First-principles data

formula	symmetry	method	result
HfZrTiNi<sub>3</sub>PdAs<sub>4</sub>	Pm	r²SCAN	DOS at the Fermi level (SOC included) 0.13 per eV per atom
MnTiSnO6	P42nm	r2SCAN+U	modulus of elasticity in shear 113 GPa; elastic modulus (E) 291 GPa; Poisson ratio 0.29; density ρ 5.53 g/cc; K 224 GPa; universal anisotropic index 1.6
ZrTi3Se6	R-3	r²SCAN	average volume per atom 21.9 A^3/atom
Ta<sub>4</sub>Ni<sub>5</sub>Sn<sub>5</sub>	I-4	r²SCAN	conduction-band effective mass 0.71 m_e
Ag2PbAuBr8	P2/m	HSE06	computed band-gap energy 0.00 eV
La<sub>2</sub>Pt<sub>4</sub>Ga<sub>3</sub>Bi	P-4m2	r²SCAN	Bi 6p projected DOS at the Fermi level (states/eV per Bi atom) 0.29
Hg<sub>2</sub>Br<sub>3</sub>F	C2/m	r2SCAN+rVV10	average Bader volume of Hg 21.9 Å³; average Bader volume of Br 35.2 Å³; average Bader volume of F 15.7 Å³
PtScF7	P21/c	HSE06	computed direct gap E<sub>g</sub>^dir 4.44 eV; computed electronic band gap E<sub>g</sub> with SOC included 4.27 eV; computed smallest direct gap including spin–orbit coupling (SOC) 4.27 eV
chalcopyrite ZnGeSb2	I-42d	r2SCAN+rVV10	m<sub>n</sub>* parallel to the (001) plane 0.077 m_e; c-axis electron effective mass 0.067 m_e
La2Rh3Al5	Ibam	r²SCAN	C11 148 GPa; C12 93.6 GPa; C13 78.1 GPa; C22 174 GPa; C23 72.5 GPa; C33 165 GPa
thortveitite-type Sc<sub>2</sub>Ge<sub>2</sub>O<sub>7</sub>	C2/m	GW (G0W0 from r2SCAN)	computed band-gap energy 7.15 eV
CsLaTe<sub>2</sub>	R-3m	r2SCAN+rVV10 shifted to the HSE06 gap	n<sub>∞</sub> 2.39; high-frequency dielectric constant 5.73; real part of the complex refractive index at 589 nm 2.66; zero-frequency electronic birefringence Δn(0) 0.113; birefringence at a wavelength of 589 nm 0.192; direct absorption edge (α = 1 μm⁻¹) 2.73 eV